Computed values

- ScHfSi₂ (space group Amm2), (100) face: r2SCAN surface energy 1.66 J/m2
- YRh2Si2 (space group I4/mmm): r2SCAN mean energy of a set of vacancies 2.11 eV
- CaMg₂AsP (space group P2/c): r2SCAN, without spin-orbit coupling, averaged at 300 K, over all directions mean hole mass 0.48 mₑ
- L12 VAl₃, (111) face: r2SCAN surface energy 1.06 J/m2
- Li₅Si₂ (space group R-3m), (0001) face: r2SCAN+rVV10 surface energy 0.78 J/m2
- KMnO(PO4) (space group Pna21): r2SCAN+U energy of formation -2.30 eV/atom
- BiScO3 (space group C2/c): r2SCAN electronic permittivity 5.27, lowest optical vibration at Γ 49 cm⁻¹, highest vibration at Γ, with the longitudinal shift 662 cm⁻¹
- K6AgPt2(HSO3)(SO3)3Cl4 (space group P1): r2SCAN density 3.55 g/cm³, cohesive energy 3.97 eV/atom
- Cr₃Se₄ (space group Fd-3m), (111) face: r2SCAN work function 5.08 eV
- orthorhombic AgGaS₂, (010) face: r2SCAN+rVV10 semilocal ionisation energy 6.13 eV, semilocal electron affinity 4.36 eV
- Hf₄AsTe₇ (space group P3m1), (0001) face: the study of adsorption in HSE06 (starting from r2SCAN's structures) adsorption energy of COOH by HSE06 -0.51 eV, adsorption energy of HCOO by HSE06 -0.19 eV, adsorption energy of COOH less that of HCOO by HSE06 -0.32 eV
- Hf₂SnO₆ (space group P4₂/mnm), scandium on the hafnium site: r2SCAN, against HSE06's band edges dopant acceptor level above the valence-band top 0.71 eV, defect's deepest level, from the nearer band edge 0.71 eV
- NiIn₃ (space group P4₂/mnm): r2SCAN volume 21.1 Å³/atom
- KLiWO₄ (space group Cc): r2SCAN energy of formation -2.40 eV/atom
- HfGe2O6 (space group C2/c): HSE06 calculated band gap 5.99 eV
- K₂TlIn₉Ga₆O₂₄ (space group C2/m): r2SCAN, with faces that a learned potential relaxed and DFT didn't formation energy of a 5 nm particle, from slabs that a learned potential relaxed and DFT didn't -1.764 eV per atom
- ordered SrSmGa₀.₇₅Al₀.₂₅O₄ (space group P-1): r2SCAN (remark: 4f moments left out) net moment 0.00 μB/atom
- Be8Sn5Se10Cl16 (space group P-1), (001) surface: r2SCAN surface energy 0.01 J/m2
- ZnZrSn₅O₁₃ (space group C2/m): HSE06 volume 12.6 Å³/atom
- alpha-MoSi₂ (space group I4/mmm), (101) face: r2SCAN surface energy 2.34 J/m2
- BaIrO4 (space group P-1), (10-1) surface: r2SCAN surface energy 0.42 J/m2
- CsSc12Si2Te12 (space group P-3m1): r2SCAN+rVV10 energy of formation -1.29 eV/atom
- chalcopyrite ZnSnAs₂, (211) face: r2SCAN+rVV10 surface energy 0.83 J/m2
- Ac₂MgHfSe₆ (space group P2₁/c), (11-2) face: r2SCAN+rVV10 surface energy 0.72 J/m2